Calculations on the tungsten carbide/In2AsP (001) interface with r2SCAN yield an interfacial energy of 2.06 J/m^2.
Calculations on C2/m Al2O3(100) on P42/mnm GeO2(100) with r2SCAN+rVV10 yield a work of separation of 0.85 J/m^2, a shortest interfacial contact distance of 1.79 Å and a dipole potential step across the interface of -1.07 eV.
Calculations on P42/nmc HfO2(100) on C2/c Bi2Se3O10(100) with r2SCAN+rVV10 with HSE06 band edges yield a valence band lineup (HfO2 measured from Bi2Se3O10) of 0.45 eV.
Calculations on the molybdenum/indium phosphide (110) interface with r2SCAN with HSE06 band edges (remark: this method failed a lab check: a barrier's change between two contacts on one III–V crystal; this method failed a lab check: a barrier's change between two nitrides or other such compounds on Si or Ge) yield an n-type barrier height of 0.37 eV and a p-type barrier height of 0.97 eV.
With HSE06, we obtain for B substituting for Ge at the NiGe(001)/Ge(001) interface (1.03×10¹⁴ cm⁻²) (remark: another sort of site lies lower; the contact is strongly strained; an idealized interface; the same calculation in r2SCAN failed its lab check) an energy of the substitutional solute deep inside the Ge region, relative to the primary interface site of 0.46 eV, an energy difference ΔE (substitutional site in the 3rd Ge atomic plane minus main interfacial site) of 0.12 eV, a ΔE (interface interstitial minus main interface site) of -0.28 eV, an E_rel (Ge site, NiGe atomic layer 2, main interface site = 0) of 0.00 eV and a ΔE (substituting for Ge in bulk NiGe, relative to the main interface site) of 0.96 eV.
With r2SCAN, we obtain for a largely disordered Ta3La electrode on a-HfO2, interfacial oxygen 7 nm⁻² (remark: a learned potential made the glass) an electrode work function (WF) after interface cleavage of 3.252 eV.
Calculations on the interface of GaPSb (18.75% Sb) with GaAsP (56.25% P) on GaP(001) with HSE06 with spin–orbit coupling yield a conduction band lineup (GaAs0.4375P0.5625 measured from GaP0.8125Sb0.1875) of 0.126 eV, a valence band lineup (GaP0.8125Sb0.1875 measured from GaAs0.4375P0.5625) of 0.285 eV, a calculated bandgap of GaP0.8125Sb0.1875 of 1.440 eV and a calculated bandgap of GaAs0.4375P0.5625 of 1.851 eV.
With r2SCAN+rVV10 with HSE06 band edges, we obtain for R-3m CuRhO2(01-12) on Pnnm FeAs2(101) a valence band lineup (CuRhO2 measured from FeAs2) of -0.46 eV and a conduction band lineup (CuRhO2 measured from FeAs2) of 0.51 eV.
Calculations on a crystalline WAlN2 electrode on a-ZrO2 with r2SCAN with HSE06 band edges (remark: a learned potential made the glass; doubtful) yield a p-type barrier height of 3.948 eV.
Calculations on a PbTi3O7 (101)/YCuS2 (001) stack with r2SCAN+rVV10 with HSE06 band edges yield a valence band lineup (PbTi3O7 measured from YCuS2) of -1.99 eV and a conduction band lineup (PbTi3O7 measured from YCuS2) of -1.35 eV.
With r2SCAN+rVV10, we obtain for rhombohedral barium titanate (11-20)/potassium telluride (110) a work of separation of 0.79 J/m^2, a shortest interfacial contact distance of 2.70 Å and a dipole potential step across the interface of 0.17 eV.
Calculations on the lanthanum/SiGe (001) interface with r2SCAN yield an interfacial energy of -2.47 J/m^2.
With r2SCAN+rVV10, we obtain for hexagonal silicon nitride (10-10)/Bi2Te2Se (0001) a work of separation of 0.68 J/m^2, a shortest interfacial contact distance of 2.19 Å and a dipole potential step across the interface of 1.22 eV.
With r2SCAN+rVV10 with HSE06 band edges, we obtain for zinc tungstate (110) contacted by pentatitanium trisilicide (10-10) (remark: this method failed a lab check: a barrier's change between two metals on one substrate) an n-type barrier height of 0.32 eV and a p-type barrier height of 4.03 eV.
Calculations on R-3m RbNdSe2(10-11) on R-3c AlF3(11-20) with r2SCAN+rVV10 with HSE06 band edges (remark: 4f levels left out) yield a valence band lineup (RbNdSe2 measured from AlF3) of 6.43 eV and a conduction band lineup (RbNdSe2 measured from AlF3) of -1.81 eV.
With a dielectric-dependent hybrid with spin–orbit coupling, we obtain for the interface of La0.5Bi0.5GaO3 with Sr0.5Ca0.5TiO3 on La0.5Bi0.5GaO3(001) (remark: this method failed a lab check: barrier for electrons) a conduction band lineup (Sr0.5Ca0.5TiO3 measured from La0.5Bi0.5GaO3) of -0.885 eV.
Calculations on C in place of Si at the interface of SiO2 on Si(110), abrupt model (1.59×10¹⁴ per cm²) with r2SCAN (remark: energies inside the oxide are probably several eV too high; an idealized interface; this method failed its lab check) yield a ΔE (substituting for O in bulk SiO2, relative to the main interface site) of 3.45 eV.
With r2SCAN+rVV10, we obtain for magnesium oxide (001) (rock salt structure) with a tantalum (110) overlayer (remark: this method failed a lab check: a work of adhesion's change between two substrates) a work of separation of 0.92 J/m^2, a work of adhesion (limited to the metal's work of cohesion) of 0.92 J/m^2 and a Young–Dupré contact angle of 133 degrees.
With r2SCAN+rVV10 with HSE06 band edges, we obtain for disilicon dinitride oxide (010) (sinoite structure) with a gold (111) overlayer an n-type barrier height of 4.59 eV.
Calculations on the Nb6C5/β-Ga2O3 (100) interface with r2SCAN yield an interfacial energy of 0.53 J/m^2.
Calculations on tantalum monoboride (001)/silver zinc tin sulfide (103) with r2SCAN+rVV10 yield a shortest interfacial contact distance of 1.88 Å and a dipole potential step across the interface of -2.03 eV.
Calculations on P3221 SiO2(01-11) on Ia-3 In2O3(100) with r2SCAN+rVV10 with HSE06 band edges yield a valence band lineup (SiO2 measured from In2O3) of -2.44 eV and a conduction band lineup (SiO2 measured from In2O3) of 2.82 eV.
With r2SCAN+rVV10 with HSE06 band edges, we obtain for monolayer SnS2 on TaS2 (remark: this method failed a lab check: a barrier's change between two contacts, against spectra) an n-type barrier height of 1.094 eV and a p-type barrier height of 1.37 eV.
With HSE06 with spin–orbit coupling, we obtain for the interface of indium phosphide with In0.625Al0.375As0.875P0.125 on InP(001) a conduction band lineup (In0.625Al0.375As0.875P0.125 measured from InP) of 0.093 eV, a valence band lineup (InP measured from In0.625Al0.375As0.875P0.125) of -0.218 eV, a calculated bandgap of InP of 1.384 eV and a calculated bandgap of In0.625Al0.375As0.875P0.125 of 1.259 eV.
Calculations on a film of a-B2O3 on germanium with r2SCAN (remark: a learned potential made the glass; this method failed its lab check) yield a density ρ of the insulating film of 1.553 g/cm^3 and a high-frequency dielectric constant of the insulator of 1.930.
With r2SCAN+rVV10 with HSE06 band edges, we obtain for an indium arsenide (110)/indium tantalate (110) stack a valence band lineup (InAs measured from InTaO4) of 2.87 eV and a conduction band lineup (InAs measured from InTaO4) of -2.20 eV.
With r2SCAN+rVV10, we obtain for lanthanum oxysulfide (0001)/silver gallium selenide (101) a work of separation of 0.48 J/m^2, a shortest interfacial contact distance of 1.83 Å and a dipole potential step across the interface of -0.71 eV.
With HSE06 with spin–orbit coupling, we obtain for the interface of Zn0.875Mg0.125S0.25Te0.75 with Zn0.6875Mg0.3125S0.5Te0.5 on InP(001) a conduction band lineup (Zn0.6875Mg0.3125S0.5Te0.5 measured from Zn0.875Mg0.125S0.25Te0.75) of 0.047 eV, a valence band lineup (Zn0.875Mg0.125S0.25Te0.75 measured from Zn0.6875Mg0.3125S0.5Te0.5) of 0.403 eV, a calculated bandgap of Zn0.875Mg0.125S0.25Te0.75 of 1.919 eV and a calculated bandgap of Zn0.6875Mg0.3125S0.5Te0.5 of 2.369 eV.
With r2SCAN, we obtain for C_Ge or C_Si at the Si0.5Ge0.5/Si(110) interface (1.19×10¹⁴ cm⁻²) (remark: the alloy is an ordered stand-in) an energy of the substitutional solute deep inside the Si region, relative to the primary interface site of 0.09 eV, an energy on the substitutional site in the fifth atomic layer of Si relative to the main interface site of 0.08 eV, an energy difference ΔE (substitutional site in the 3rd Si atomic plane minus main interfacial site) of 0.07 eV, a dopant energy on the Si lattice site in the second Si atomic layer from the interface, relative to the primary interface site of 0.03 eV, a substitutional impurity energy in the first atomic plane of silicon, referenced to the principal interfacial site of 0.00 eV and a ΔE (substituting for Ge in bulk Si0.5Ge0.5, relative to the main interface site) of 0.14 eV.
With r2SCAN+rVV10, we obtain for Rh(111) on TiSi2(010) (C49 structure) an interfacial separation of 1.75 Å.
Calculations on a crystalline NiPd electrode on a-HfSiO4, interfacial oxygen 7 nm⁻² with r2SCAN (remark: a learned potential made the glass; this method failed its lab check) yield an effective metal work function of 5.994 eV.
Calculations on a largely disordered HfIr electrode on a-Al2O3, interfacial oxygen 2 nm⁻² with r2SCAN with HSE06 band edges (remark: a learned potential made the glass; doubtful) yield a p-type barrier height of 4.413 eV.